At the r2SCAN+rVV10 level, an unsupported (110) nanosheet comprising 4 cationic layers of orthorhombic Pbcn-HfO<sub>2</sub> (indexed on a 4.9 × 5.7 × 5.2 Å cell, bare) (remark: this method missed its lab check) shows a change from the bulk in the spacing between cation layers 1 and 2 (counted from the surface, mean of both faces) of -0.6 % and a change from the bulk in the spacing between cation layers 2 and 3 (counted from the surface, mean of both faces) of -0.6 %.
At the r2SCAN + T-matrix and Boltzmann transport level, an interstitial chromium atom (Cr<sub>i</sub>) in c-boron phosphide (neutral, 1e20 defects/cm³) (remark: this method missed its lab check) shows a lattice thermal conductivity at 300 K (free paths limited by boundaries to 20 nm) of 23.2 W/(m K), a lattice thermal conductivity at 300 K (free paths limited by boundaries to 100 nm) of 47.7 W/(m K) and a lattice thermal conductivity at 300 K (free paths limited by boundaries to 1000 nm) of 90.5 W/(m K).
According to transition-state theory on optB88-vdW//r2SCAN+rVV10, the reaction [C4H9O3P]H* + Hf(NMe2)4 → [C4H9O3P]Hf(NMe2)3* + HNMe2 (Hf(NMe2)4 = tetrakis(dimethylamido)hafnium) at a full inhibitor layer of butylphosphonic acid (bound by BuPO3H2 + OH* → PC4H10O3* + H2O; 3.4 per nm²) on amorphous SiO2 with 4.1 OH per nm² (1.45 nm² cell, gas at 10 Pa) (remark: not checked against measurements; a chelated product may be lower; one patch of a glass that a learned potential made; the slab has a lower form; with estimated vibrations) has a Arrhenius activation energy of desorption of the gaseous product (250 °C) of 0.59 eV and a log10 of the rate constant of desorption of the gaseous product in s⁻¹ (250 °C) of 11.1.
At the r2SCAN level, an additional boron atom in the amorphous WN matrix (relaxed from the largest voids, mean over sites) (remark: a learned potential made the glass) shows a Bader charge of B (at rest) of 1.89 e, a Bader volume of B (at rest) of 3.0 Å³, a magnetic moment of B (at rest) of 0.0 μB and a distance from B to its nearest atom (at rest) of 1.45 Å.
According to B2GP-PLYP-D3(BJ)//ωB97X-D3(BJ), F-atom loss on electron ionization of gaseous CHF=CF (products: C<sub>2</sub>HF⁺ + F + 2 e⁻) (parent molecule: 1,2-difluorovinyl radical) (remark: not checked against measurements) has a thermochemical threshold energy at 0 K of 13.36 eV.
At the r2SCAN with HSE06 band edges level, arsenic replacing oxygen (As<sub>O</sub>) in B-tantalum pentoxide in C2/c, #15 (on the 8f site with 2 Ta neighbours at a mean 1.92 Å, in the growth that favours it most, with chemical potentials relative to the elements of 0 eV for As and -3.69 eV for O) (remark: an unsure finite-size correction; not checked against measurements) shows a formation energy with Fermi level at valence band top (charge +5) of -12.20 eV.
At the r2SCAN+rVV10 level, the reaction HfCl4 → HfCl3* + Cl* at a full inhibitor layer of CF3COOH (bound by CF3COOH → C2O2F3* + ½ H2; 6.1 per nm²) on bare (111) face of copper (1.48 nm² cell) (remark: not checked against measurements; the inhibitors move aside, over an unknown barrier) shows a reaction energy (from the separated reactants to the adsorbed products) of -0.31 eV.
At the DD-PBE0 level, O interstitial in low-density amorphous InGaZnO<sub>4</sub> (5.24 g/cm³) (at a site where it rests at charge 0 as a peroxide ion, with O bonded to Ga at 1.89 Å, Zn at 2.11 Å, and O bonded to Ga at 1.93 Å, Zn at 2.18 Å) (remark: a learned potential made the glass; not checked against measurements, and a related check on crystals missed; a single hole may be bound too weakly; one site in one model; a lower form of another sort isn't counted) shows an effective correlation energy U of -1.72 eV.
According to rev-vdW-DF2, the cyclic adsorbate cyclo[C(CHC)CHCHCHCHCH] on a Ru(10-15) slab has a net Bader charge on the adsorbate of -0.96 e, a work function change on adsorption (one adsorbate per 1.35 nm²) of -0.58 eV and a highest harmonic wavenumber of the adsorbate of 3066 cm-1.
According to harmonic transition-state theory on optB88-vdW//rev-vdW-DF2, the TiSi<sub>2</sub>(131) surface step CH<sub>2</sub>(ad) → CH(ad) + H(ad) (Strukturbericht C54, Si/Ti-terminated, cell edges a < b < c) (remark: the same calculation in rev-vdW-DF2 missed its lab check on barriers) has a log10 of the forward rate constant in s⁻¹ (200 °C) of 5.3, a log10 of the forward rate constant in s⁻¹ (300 °C) of 6.6, a log10 of the forward rate constant in s⁻¹ (400 °C) of 7.6 and a log10 of the backward rate constant in s⁻¹ (300 °C, per site at unit coverages) of 7.0.
At the r2SCAN+rVV10//rev-vdW-DF2 level, the reaction 3 Mo(PF3)6(g) + 1/3 Si3H8(g) → Mo3Si(s) + 18 PF3(g) + 4/3 H2(g) (remark: this method missed its lab check, putting depositions too far uphill) shows an electronic reaction energy of 11.50 eV, a reaction free energy with each gas at 1 bar (200 °C) of -2.16 eV, a reaction free energy with each gas at 1 bar (300 °C) of -4.72 eV and a reaction free energy with each gas at 1 bar (400 °C) of -7.24 eV.
According to transition-state theory on rev-vdW-DF2//r2SCAN+rVV10, tetrakis(dimethylamido)hafnium adsorbed on a full inhibitor layer of diethyl sulfide (bound by Et2S → C2H5S* + C2H5*; 2.7 per nm²), less one molecule per cell, on bare (110) face of tungsten (1.48 nm² cell, gas at 10 Pa) (remark: not checked against measurements; with estimated vibrations) has a log10 of the equilibrium fractional coverage by the intact molecule, ignoring reactions (250 °C) of -8.4.
At the ωB97M-V//ωB97X-D3(BJ) level, gaseous Ga(tBu)2⁺ (cation of: bis(tert-butyl)gallium) shows a ground-state spin multiplicity of 1.
At the r2SCAN + Landauer transport level, the (112) twin boundary in MnP-type NiSi (remark: this method missed its lab check on pure metals' clean boundaries) shows a specific resistance of 2.05 fΩ m², a mean electron reflection probability of 54.6 % and a Landauer conductance per area of 0.2665 ×10¹⁵ S/m².
At the RPBE//r2SCAN+rVV10 level, the etch step *MoF2 + *F → MoF3(g) (the Mo is an adatom, and takes F from the terrace) on (110) surface of molybdenum carrying 0.9 F per nm² on the terrace (1.12 nm² cell) (remark: not checked against measurements) shows an activation barrier of 0.79 eV.
At the r2SCAN-D4//ωB97X-D3(BJ) level, the gas-phase dissociative electron attachment e⁻ + Ir(acac)(chd) → Ir(acac)⁻ + chd (acac: acetylacetonato, chd: 1,3-cyclohexadiene) (remark: not checked against measurements; a ground state's spin is unsure) shows a thermochemical threshold energy at 0 K of 3.64 eV.
According to transition-state theory on HSE06-D3(BJ)//r2SCAN+rVV10 with a CCSD(T) cluster correction, the etch step (*Si)GeH(OH)2 + HCl(g) → *SiH + GeHCl(OH)2(g) (HCl breaking the last Ge-Si back bond) on Si(111) surface with each topmost Si atom bonded to one H atom (1.15 nm² cell) (remark: r2SCAN+rVV10 missed its lab check on barriers) has a log10 of the rate of crossing the barrier in s⁻¹ (from the gas at 1 Torr, per free site, 25 °C) of -23.3, a log10 of the rate of crossing the barrier in s⁻¹ (from the gas at 1 Torr, per free site, 250 °C) of -12.4, a log10 of the rate of crossing the barrier in s⁻¹ (from the gas at 1 Torr, per free site, 600 °C) of -6.5, a log10 of the rate constant of crossing the barrier in s⁻¹ (from the adsorbed state, 25 °C) of -17.7, a log10 of the rate constant of crossing the barrier in s⁻¹ (from the adsorbed state, 250 °C) of -4.9 and a log10 of the rate constant of crossing the barrier in s⁻¹ (from the adsorbed state, 600 °C) of 2.0.
At the DD-RSH-CAM level, titanium replacing hafnium (Ti<sub>Hf</sub>) in ordered Hf<sub>0.5</sub>Zr<sub>0.5</sub>O<sub>2</sub> in P2<sub>1</sub>, #4 (an ordered alloy) (remark: the carriers may be the host's own; a charge may not be stable; this method missed its lab check) shows a highest stable charge of 2 e.
According to B2GP-PLYP-D3(BJ)//ωB97X-D3(BJ), the gas-phase dissociative ionization e⁻ + Ta(NEt)H3 → Ta(NEt)H2 + H⁺ + 2 e⁻ (remark: not checked against measurements) has a thermochemical threshold energy at 0 K of 16.96 eV.
According to LAK on r2SCAN geometries, molybdenum-doped In<sub>2</sub>O<sub>3</sub> (Ia-3) with [Mo_In] = 1.9×10²¹ cm⁻³ (6.25% of that sublattice) (periodic array of neutral dopants, site beside 6 O, at the undoped r2SCAN lattice, site symmetry -3, no spin-orbit coupling) (remark: not checked against measurements; another form is close in energy, and other methods may prefer it; dopant states pin the Fermi level, so the carrier count is an estimate) has a shift of the valence band edge on doping (aligned at the host's cores) of -0.048 eV, a spectral weight kept by the valence band edge of 85 %, a share of the valence band edge on Mo of 0.5 %, a spin splitting of the valence band edge (minority minus majority) of 0.032 eV, a shift of the conduction band edge on doping (aligned at the host's cores) of 0.131 eV and a spectral weight kept by the conduction band edge of 77 %.
At the ωB97M-V//ωB97X-D3(BJ) level, gaseous WF5(OH) (name: pentafluoro(hydroxo)tungsten) shows a O 2p share of the orbital emptied by vertical ionization of 74 %, a F 2p share of the orbital emptied by vertical ionization of 23 % and a root-mean-square radius of the orbital emptied by vertical ionization of 1.4 Å.
According to PBEsol, interstitial B in a stack of orthorhombic Hf0.5Zr0.5O2 between TiN(111) electrodes with 5.6 more O per nm² (1.6 Å from the electrode's outer plane at interface 1, 6.3×10¹³ per cm²) (remark: one site in one model; the defect moves or rebonds away from this site; another form of the defect shifts it differently; the oxide holds a little charge at the Fermi level; only its sign was checked against measurements) has a shift of the electron barrier (positive if the effective work function rises) of 0.10 eV.
At the PBEsol ΔSCF on r2SCAN+rVV10 geometries level, a surface Al atom (bonded to 5 O; 1.4 Å below the adsorbate-free surface's top heavy atom) beside intact adsorbed MoF6 on (0001)-oriented α-Al<sub>2</sub>O<sub>3</sub> with its surface hydroxylated to 15.3 bridging OH per nm² (coverage 0.73 per nm²) (remark: its lab check passed, but had no case like this; a bond of the surface opens) shows a core-level Al 2p3/2 binding-energy shift (relative to the substrate's own line) of 0.47 eV.
According to r2SCAN+rVV10, the reaction B-N + H2O → B-OH + H-N of one molecule with one B-N bond in amorphous Si<sub>28</sub>B<sub>24</sub>N<sub>54</sub>C<sub>8</sub>H<sub>10</sub> cell representing SiBCN with 8 at.% H (at one 1.46 Å bond picked for a low transition state, with the attacked B bonded to 2 N and 1 C, and the leaving N to 1 B and 2 Si at angles of 109° and 114° to the bond) (remark: this method missed its lab check on reaction energies; the glass is a bond-switching model; this glass's gap and easiest reactions may be those of defects; the attacked bond doesn't fully break) has a free energy of reaction (each gas at 1 bar, 25 °C) of -0.41 eV, a free energy of reaction (each gas at 1 bar, 400 °C) of 0.22 eV and a free energy of reaction (each gas at 1 bar, 900 °C) of 1.01 eV.